Calculated properties

| Crystal | Space group | Functional | Remark | Highest zone-center phonon [cm⁻¹] |
|---|---|---|---|---|
| ScPdPtSn | F-43m | PBEsol | without LO-TO splitting | 212 |